First-principles data

compound  case  functional  remark  decadic logarithm of the rate of uptake on Cl-terminated Si normalised to that on SiO2 (lower bound, 400 °C)  decadic logarithm of the rate of uptake on Cl-terminated Si normalised to that on SiO2 (lower bound, 500 °C)  decadic logarithm of the rate of uptake on Cl-terminated Si normalised to that on SiO2 (lower bound, 600 °C)  upper limit of log10 selectivity (ratio of uptake rates) for Cl-terminated Si over SiO2 at 400 °C  upper limit of log10 selectivity (ratio of uptake rates) for Cl-terminated Si over SiO2 at 500 °C  upper limit of log10 selectivity (ratio of uptake rates) for Cl-terminated Si over SiO2 at 600 °C
(2×1)-reconstructed Si(100) with each dimer atom capped by a single Cl compared with amorphous SiO2 bearing 4.1 OH/nm²  initial uptake of BCl3 with no inhibitor, precursor supplied at 10 Pa  transition-state theory on r²SCAN+rVV10 (no better than guessing on published processes)  this method missed its lab check on sticking probabilities; first steps on ideal surfaces, not a film's selectivity; one patch of a glass that a learned potential made; the limits are for a further step that takes 1 s or no time; the slab has a lower form; this approach missed its lab check on selectivity  -29.3  -27.1  -25.4  -24.9  -21.8  -19.4